DFT results

## Nb₃VO₈ [Cm, #8]
r²SCAN+U results
average volume per atom: 13.3 Å^3/atom

## Ti₅Ge₀.₇₅Ga₂.₂₅ [P6₃/mcm, #193], statistically disordered mixed crystal
r2SCAN meta-GGA results
mean abs. μ_spin in Ti spheres: 0.19 μB

## TaTiGaC [P6₃/mmc, #194], statistically disordered mixed crystal
r2SCAN meta-GGA results
mixing energy: -43.0 meV per atom
regular-solution coefficient of the mixing energy: -0.344 eV per shared site
density ρ: 9.31 g/cc
relative volume of mixing ΔV_mix/V_Vegard: -0.3 %

## Cu3Au-type HfIr₃, (100) face, top layer half a plane of Ir, then HfIr
r2SCAN meta-GGA results
workfunction: 4.55 eV

## cubic spinel ZnAl₂S₄, Eu_{Zn}
r²SCAN with HSE06 band edges results
number of singly occupied orbitals in the +1 charge state: 6
number of singly occupied orbitals in the 0 charge state: 7

## NbPd9Cu2 [P4/mmm], neutral Pd vacancy, site 2e at 0 0.5 0.5, Pd-rich
r2SCAN meta-GGA results
formation energy before geometry optimization: 1.40 eV
net moment change: 0.0 μB

## B₀.₉₆₉In₀.₀₃₁P [F-43m, #216], statistically disordered mixed crystal
r2SCAN meta-GGA results
mean first-shell distance R for B–P pairs: 1.97 Å
mean first-shell distance R for In–P pairs: 2.34 Å

## Y4RhPd3 [Pmm2], (011) surface, ending in half a plane of Y over Y, Pd and Rh
r2SCAN meta-GGA results
workfunction: 3.22 eV

## ordered Mg₀.₅Cd₀.₅GeP₂ [I-4, #82], neutral V_{Ge}, 2b site (0, 0, 0.5), under Ge-rich conditions
r2SCAN meta-GGA results
remark: ends as P on Ge's site beside a vacancy of P
ΔEf: 1.91 eV

## ErRh₃Si₂ [Imma, #74], (101) face, top layer Rh, then 2 Si and, on the other side, top layer 2 Si, then ErRh₂
r2SCAN meta-GGA results
mean specific surface energy: 1.92 J m⁻²
mean tensile surface stress averaged over in-plane directions: 1.7 N/m

## monoclinic ZrO2 [P21/c], Sc on Zr's site next to Ti on Zr's site
HSE06 hybrid DFT results
remark: the host may rearrange around Sc_Zr–Ti_Zr(+1)
pair binding energy (energy released on pairing) for Sc_{Zr}[0] + Ti_{Zr}[+] ⇌ (Sc_{Zr}–Ti_{Zr})[+]: 0.11 eV

## tetragonal perovskite BaTiO₃, As_{O}, Wyckoff site 1b, x = 0.5, y = 0.5, z = 0.04
r²SCAN with HSE06 band edges results
remark: further charges may be stable; By its imaginary polar vibration the perfect crystal would distort at 0 K, and these numbers are for the undistorted form
number of singly occupied orbitals in the +3 charge state: 0.00
number of singly occupied orbitals in the 0 charge state: 1
number of singly occupied orbitals in the -1 charge state: 0.00

## wurtzite AlSb [P6₃mc, #186], (21-30) face, top layer AlSb, then AlSb, from the bulk band edges
HSE06 hybrid DFT results
E_vac − E_CBM: 3.42 eV
measured: AlSb (zincblende, F-43m): electron affinity 3.65 eV

## wurtzite GaN [P63mc], As on N's site next to Zn on Ga's site
HSE06 hybrid DFT results
remark: As_N–Zn_Ga(+3) can rearrange into a lower defect; As_N–Zn_Ga can rearrange into a lower defect
metastable (3+/2+) level relative to the valence band maximum: 0.22 eV
metastable (3+/2+) level's depth below the conduction band minimum: 2.98 eV

## Ba₃As₄ [Fdd2, #43], (100) face, top layer As, then As and 3 Ba
r²SCAN+rVV10 results
occupied surface-state energy referenced to the valence band top: 0.25 eV
mean tensile surface stress (τ11 + τ22)/2: -0.8 N/m

## Rb₂Ag(SCN)₃ [P2₁/c, #14], (010) face, top layer Rb, then N, from the bulk band edges
HSE06 hybrid DFT results
ionization potential: 5.70 eV